DFT results

According to MACE-MPA-0 (machine-learned potential), Ti₄CrN₅ (I4/mmm) (remark: not the ground state) has a lowest optical-branch frequency at the BZ center (negative for an imaginary mode) of 113.9 1/cm. According to PET-OMat-S (machine-learned potential), CaMgBi (I4/mmm) has a lowest optical-branch frequency at the BZ center (negative for an imaginary mode) of 51.93 1/cm. At the MACE-MPA-0 (machine-learned potential) level, WRu₄Al₃ (I4/mmm) shows a lowest optical-branch frequency at the BZ center (negative for an imaginary mode) of 117.3 1/cm. At the PBEsol level, Ba₂Ir₂BGe₂ (C2/m) shows a lowest optical-branch frequency at the BZ center (negative for an imaginary mode) of 67.28 1/cm. At the PBEsol level, Mg₃BN₃ (P4/mmm) shows a lowest optical-branch frequency at the BZ center (negative for an imaginary mode) of 144.8 1/cm. At the PET-MAD-S 1.6+D3(BJ) (machine-learned potential) level, SrBe2P2 (I4/mmm) shows a lowest optical-branch frequency at the BZ center (negative for an imaginary mode) of 128.0 1/cm. According to PBEsol, ZrPdAg (I4mm) has a lowest optical-branch frequency at the BZ center (negative for an imaginary mode) of 134.3 1/cm. According to MACE-MPA-0+D3(BJ) (machine-learned potential), TiVCoAl (F-43m) has a lowest optical-branch frequency at the BZ center (negative for an imaginary mode) of 188.7 1/cm.